Computed values

amorphous In-Ga-Zn oxide (In:Ga:Zn = 2:1:1), O atom (bonded to 2 In and 2 Zn; 3.20 Å from the defect) at an O vacancy with one H 2.6 Å away (charge -1; as H on metal; the missing O was bonded to 2 In and 2 Zn; the metals nearest to the vacant site are Zn at 1.6 Å, In at 1.9 Å, In at 2.1 Å, Zn at 2.5 Å and Zn at 3.5 Å); HSE06 on r2SCAN geometries (remark: such values missed their lab check; a learned potential made the glass; metals trap two of the electrons, and in HSE06 such forms are almost never as stable as charge +1); ¹⁷O C_Q: 1.84 MHz
In-Zn-O in the amorphous phase (In:Zn at. ratio 1:1), O atom (bonded to 3 In; to 4 In without the defect; 2.03 Å from the defect) at an O vacancy holding two H (charge 0; as two H on metals; the missing O was bonded to 3 In; nearest metals In at 1.9 Å, In at 2.3 Å, In at 2.4 Å, Zn at 3.2 Å and Zn at 3.3 Å); HSE06 on r2SCAN geometries (remark: such values missed their lab check; a learned potential made the glass; includes a lasting rearrangement of the glass); ¹⁷O C_Q: 6.35 MHz
amorphous In-Ga-Zn-O (In:Ga:Zn = 2:3:1), O atom (bonded to 2 Ga; 3.34 Å from the defect) at interstitial H (charge +1; as a hydroxyl; nearest metals Ga at 2.5 Å, In at 2.7 Å, In at 2.9 Å, Zn at 3.1 Å and Ga at 3.1 Å); r2SCAN (remark: such values missed their lab check; a learned potential made the glass); ¹⁷O C_Q: -5.36 MHz; ηQ: 0.65
Ga-Zn-O in the amorphous phase (Ga:Zn at. ratio 2:1), O atom (bonded to 2 Ga and 1 Zn; to 2 Ga and 2 Zn without the defect; 1.79 Å from the defect) at an O vacancy (charge 0; the missing O was bonded to 3 Ga; nearest metals Ga at 1.4 Å, Ga at 2.2 Å, Ga at 2.8 Å, Zn at 3.3 Å and Ga at 3.3 Å); r2SCAN (remark: such values missed their lab check; a learned potential made the glass); ¹⁷O C_Q: 5.08 MHz; ηQ: 0.62
am-In₂O₃, O atom (bonded to 4 In; 3.52 Å from the defect) at interstitial H (charge -1; as a hydroxyl; nearest metals In at 2.5 Å, In at 2.6 Å, In at 2.8 Å, In at 2.9 Å and In at 3.0 Å); LAK on r2SCAN geometries (remark: such values missed their lab check; a learned potential made the glass; it may ionize in a larger cell; metals trap two of the electrons, and in HSE06 such forms are almost never as stable as charge +1; includes a lasting rearrangement of the glass); ¹⁷O C_Q: -2.29 MHz
In-Ga-O in the amorphous phase (In:Ga at. ratio 1:5), O atom (bonded to 3 Ga; 2.66 Å from the defect) at interstitial H (charge -1; as H on metal; nearest metals Ga at 1.6 Å, Ga at 2.3 Å, Ga at 2.4 Å, Ga at 2.9 Å and In at 3.2 Å); r2SCAN (remark: such values missed their lab check; a learned potential made the glass; usually not the lowest form at this charge); ¹⁷O C_Q: 7.19 MHz; ηQ: 0.33
In-Zn-O in the amorphous phase (In:Zn at. ratio 1:5), O atom (bonded to 1 In and 3 Zn; 3.33 Å from the defect) at two interstitial H from a split H2 (charge 0; as one H on metal and a hydroxyl; the metals nearest to either H are Zn at 1.6 Å, Zn at 2.4 Å, Zn at 2.5 Å, In at 2.6 Å and In at 2.7 Å); LAK on r2SCAN geometries (remark: such values missed their lab check; a learned potential made the glass; includes a lasting rearrangement of the glass); ¹⁷O C_Q: -1.94 MHz
amorphous InGaZnO₄ cooled from the melt at 3 K/ps, O atom (bonded to 3 In; 2.22 Å from the defect) at interstitial H (charge -1; as a hydroxyl; nearest metals Zn at 2.5 Å, In at 2.6 Å, In at 2.7 Å, In at 2.7 Å and In at 2.7 Å); HSE06 on r2SCAN geometries (remark: such values missed their lab check; a learned potential made the glass; metals trap two of the electrons, and in HSE06 such forms are almost never as stable as charge +1; includes a lasting rearrangement of the glass); ¹⁷O C_Q: 5.29 MHz
In-Zn-O in the amorphous phase (In:Zn at. ratio 1:3), O atom (bonded to 1 In and 3 Zn; 3.60 Å from the defect) at an O vacancy with one H 3.5 Å away (charge -1; as H on metal; the missing O was bonded to 1 In and 3 Zn; the metals nearest to the vacant site are Zn at 1.5 Å, Zn at 2.0 Å, Zn at 2.1 Å, In at 2.1 Å and In at 3.5 Å); LAK on r2SCAN geometries (remark: such values missed their lab check; a learned potential made the glass; it may ionize in a larger cell; metals trap two of the electrons, and in HSE06 such forms are almost never as stable as charge +1); ¹⁷O C_Q: 2.12 MHz
Ga-Zn-O in the amorphous phase (Ga:Zn at. ratio 5:1), O atom (bonded to 2 Ga and 1 Zn; 2.88 Å from the defect) at an O vacancy with two H 2.7 and 4.2 Å away (charge +2; as one H on metal and a hydroxyl; the missing O was bonded to 3 Ga; the metals nearest to the vacant site are Ga at 2.0 Å, Ga at 2.1 Å, Ga at 2.4 Å, Ga at 2.8 Å and Ga at 3.4 Å); HSE06 on r2SCAN geometries (remark: such values missed their lab check; a learned potential made the glass; the sign means little, as η is near 1); ¹⁷O C_Q: -4.72 MHz
amorphous In-Ga-Zn-O (In:Ga:Zn = 4:1:1), O atom (bonded to 4 In; to 3 In without the defect; 3.51 Å from the defect) at interstitial H (charge -1; as a hydroxyl; nearest metals Zn at 2.5 Å, In at 2.5 Å, In at 2.7 Å, In at 2.8 Å and In at 3.0 Å); r2SCAN (remark: such values missed their lab check; a learned potential made the glass; metals trap two of the electrons, and in HSE06 such forms are almost never as stable as charge +1; includes a lasting rearrangement of the glass); ¹⁷O C_Q: 3.30 MHz; ηQ: 0.71
Ga-Zn-O in the amorphous phase (Ga:Zn at. ratio 1:1), O atom (bonded to 2 Ga and 1 Zn; 3.18 Å from the defect) at interstitial H (charge -1; as a hydroxyl; nearest metals Zn at 2.6 Å, Ga at 2.6 Å, Zn at 2.7 Å, Zn at 2.8 Å and Ga at 2.9 Å); r2SCAN (remark: such values missed their lab check; a learned potential made the glass; metals trap two of the electrons; the sign means little, as η is near 1); ¹⁷O C_Q: 4.38 MHz; ηQ: 0.93
In-Zn-O in the amorphous phase (In:Zn at. ratio 2:1), O atom (bonded to 3 In and 1 Zn; 3.97 Å from the defect) at interstitial H (charge -1; as H on metal; nearest metals Zn at 1.8 Å, In at 1.9 Å, Zn at 2.3 Å, Zn at 2.9 Å and In at 3.5 Å); HSE06 on r2SCAN geometries (remark: such values missed their lab check; a learned potential made the glass; usually not the lowest form at this charge); ¹⁷O C_Q: 2.59 MHz
amorphous In-Ga oxide (In:Ga = 2:1), O atom (bonded to 1 In and 2 Ga at 1.84 to 2.25 Å), defect-free, quenched sample 4; r2SCAN with semicore states (remark: such values missed their lab check; a learned potential made the glass); ¹⁷O C_Q: 4.78 MHz
amorphous In-Ga-Zn-O (In:Ga:Zn = 3:2:1), O atom (neighbours Ga at 1.88 Å (which has 4 O), Zn at 1.95 Å (4 O), In at 2.24 Å (5 O); 3.81 Å from the defect) at an O vacancy holding one H (charge -1; as H on metal; the missing O was bonded to 4 In; nearest metals In at 1.9 Å, In at 2.1 Å, In at 2.4 Å, In at 2.9 Å and Ga at 3.5 Å); LAK on r2SCAN geometries (remark: such values missed their lab check; a learned potential made the glass; it may ionize in a larger cell; metals trap two of the electrons, and in HSE06 such forms are almost never as stable as charge +1); ¹⁷O C_Q: 5.44 MHz; ηQ: 0.70
amorphous In-Ga-Zn oxide (In:Ga:Zn = 5:1:6), O atom (bonded to 1 In and 3 Zn at 1.96 to 2.25 Å), defect-free, quenched sample 5; LAK on r2SCAN geometries (remark: such values missed their lab check; a learned potential made the glass); ¹⁷O C_Q: -2.71 MHz
amorphous Ga-Zn oxide (Ga:Zn = 1:2), O atom (bonded to 4 Zn; 2.69 Å from the defect) at an O vacancy with one H 2.6 Å away (charge -1; as H on metal; the missing O was bonded to 4 Zn; the metals nearest to the vacant site are Zn at 1.5 Å, Zn at 1.6 Å, Zn at 1.8 Å, Zn at 2.1 Å and Zn at 3.5 Å); HSE06 on r2SCAN geometries (remark: such values missed their lab check; a learned potential made the glass; metals trap two of the electrons, and in HSE06 such forms are almost never as stable as charge +1); ¹⁷O C_Q: -3.28 MHz
amorphous In-Zn oxide (In:Zn = 1:2), O atom (bonded to 1 In and 3 Zn; 3.30 Å from the defect) at an O vacancy (charge +2; the missing O was bonded to 2 In and 2 Zn; nearest metals Zn at 1.9 Å, In at 1.9 Å, Zn at 2.0 Å, In at 2.5 Å and Zn at 3.0 Å); LAK on r2SCAN geometries (remark: such values missed their lab check; a learned potential made the glass); ¹⁷O C_Q: 2.02 MHz
am-Ga₂O₃, O atom (bonded to 3 Ga; 2.83 Å from the defect) at an O vacancy with one H 2.9 Å away (charge -1; as H on metal; the missing O was bonded to 3 Ga; the metals nearest to the vacant site are Ga at 1.3 Å, Ga at 1.6 Å, Ga at 2.6 Å, Ga at 3.5 Å and Ga at 3.5 Å); r2SCAN (remark: such values missed their lab check; a learned potential made the glass; metals trap two of the electrons); ¹⁷O C_Q: 5.40 MHz; ηQ: 0.23
amorphous In-Ga-Zn-O (In:Ga:Zn = 10:1:1), O atom (bonded to 3 In; 3.73 Å from the defect) at an O vacancy (charge +2; the missing O was bonded to 4 In; nearest metals In at 2.1 Å, In at 2.4 Å, In at 2.4 Å, In at 2.7 Å and In at 3.6 Å); HSE06 on r2SCAN geometries (remark: such values missed their lab check; a learned potential made the glass); ¹⁷O C_Q: 6.02 MHz
In-Ga-O in the amorphous phase (In:Ga at. ratio 3:1), O atom (bonded to 3 In and 1 Ga at 1.86 to 2.33 Å), defect-free, quenched sample 7; LAK on r2SCAN geometries (remark: such values missed their lab check; a learned potential made the glass); ¹⁷O C_Q: -2.05 MHz
amorphous In-Ga oxide (In:Ga = 1:1), O atom (neighbours Ga at 1.98 Å (which has 5 O), In at 2.03 Å (4 O), In at 2.16 Å (5 O); 2.78 Å from the defect) at an O vacancy (charge +2; the missing O was bonded to 1 In and 2 Ga; nearest metals In at 2.4 Å, Ga at 2.9 Å, In at 3.3 Å, Ga at 3.4 Å and Ga at 3.5 Å); LAK on r2SCAN geometries (remark: such values missed their lab check; a learned potential made the glass; includes a lasting rearrangement of the glass); ¹⁷O C_Q: 5.53 MHz; ηQ: 0.59
amorphous In-Ga-Zn-O (In:Ga:Zn = 2:1:3), O atom (bonded to 1 Ga and 3 Zn at 1.81 to 2.13 Å), defect-free, quenched sample 5; LAK on r2SCAN geometries (remark: such values missed their lab check; a learned potential made the glass); ¹⁷O C_Q: 3.94 MHz
In-Ga-O in the amorphous phase (In:Ga at. ratio 1:2), O atom (bonded to 3 In; 3.39 Å from the defect) at an O vacancy holding one H (charge +1; as H on metal; the missing O was bonded to 2 Ga; nearest metals Ga at 1.8 Å, Ga at 2.0 Å, Ga at 2.7 Å, In at 3.3 Å and In at 3.6 Å); LAK on r2SCAN geometries (remark: such values missed their lab check; a learned potential made the glass); ¹⁷O C_Q: 4.10 MHz
amorphous In-Ga-Zn-O (In:Ga:Zn = 3:1:1), O atom (bonded to 1 In, 1 Ga and 1 Zn; 3.49 Å from the defect) at an O vacancy with one H 3.6 Å away (charge -1; as H on metal; the missing O was bonded to 3 In; the metals nearest to the vacant site are Ga at 1.7 Å, In at 1.7 Å, In at 2.3 Å, In at 3.1 Å and In at 3.1 Å); r2SCAN (remark: such values missed their lab check; a learned potential made the glass; it may ionize in a larger cell; metals trap two of the electrons, and in HSE06 such forms are almost never as stable as charge +1); ¹⁷O C_Q: 5.20 MHz; ηQ: 0.52
amorphous In-Ga-Zn-O (In:Ga:Zn = 1:1:4), O atom (of a hydroxyl; neighbours Zn at 2.03 Å (which has 4 O), Zn at 2.04 Å (4 O), Zn at 2.14 Å (4 O); H at 0.985 Å; 0.98 Å from the defect) at interstitial H (charge -1; as a hydroxyl; nearest metals Zn at 2.5 Å, Zn at 2.5 Å, Zn at 2.5 Å, Zn at 2.8 Å and Ga at 3.2 Å); LAK on r2SCAN geometries (remark: such values missed their lab check; a learned potential made the glass; it may ionize in a larger cell; metals trap two of the electrons, and in HSE06 such forms are almost never as stable as charge +1); ¹⁷O C_Q: -5.26 MHz; ηQ: 0.23
amorphous In-Ga-Zn-O (In:Ga:Zn = 3:1:2), O atom (neighbours In at 2.05 Å (which has 5 O), In at 2.09 Å (6 O), In at 2.13 Å (6 O); 2.41 Å from the defect) at interstitial H (charge -1; as H on metal; nearest metals Zn at 1.7 Å, In at 1.9 Å, In at 2.2 Å, In at 2.8 Å and In at 3.2 Å); r2SCAN (remark: such values missed their lab check; a learned potential made the glass; usually not the lowest form at this charge); ¹⁷O C_Q: 2.91 MHz; ηQ: 0.50
Ga-Zn-O in the amorphous phase (Ga:Zn at. ratio 1:5), O atom (bonded to 1 Ga and 3 Zn; 3.74 Å from the defect) at interstitial H (charge -1; as a hydroxyl; nearest metals Zn at 2.4 Å, Zn at 2.5 Å, Zn at 2.5 Å, Zn at 2.6 Å and Ga at 2.8 Å); r2SCAN (remark: such values missed their lab check; a learned potential made the glass; metals trap two of the electrons, and in HSE06 such forms are almost never as stable as charge +1; includes a lasting rearrangement of the glass); ¹⁷O C_Q: -1.89 MHz; ηQ: 0.57
amorphous In-Ga-Zn-O (In:Ga:Zn = 1:4:1), O atom (bonded to 3 Ga; 3.56 Å from the defect) at interstitial H (charge -1; as a hydroxyl; nearest metals Ga at 2.3 Å, Ga at 2.5 Å, Ga at 2.5 Å, Ga at 2.6 Å and Ga at 2.7 Å); LAK on r2SCAN geometries (remark: such values missed their lab check; a learned potential made the glass; it may ionize in a larger cell; metals trap two of the electrons, and in HSE06 such forms are almost never as stable as charge +1); ¹⁷O C_Q: 5.66 MHz